DFT results

interstitial hydrogen in amorphous indium zinc oxide (In:Zn = 1:2), 156-atom supercell, sample 5 | HISS + transition-state theory with r2SCAN prefactors (remark: a learned potential made the glass; the activation energy is too high, to judge by measurements) | activation energy of the defect's diffusivity (charge +1, 100 to 400 °C): 1.41 eV | log10 of the diffusivity's Arrhenius prefactor in cm²/s (charge +1, 100 to 400 °C): -0.6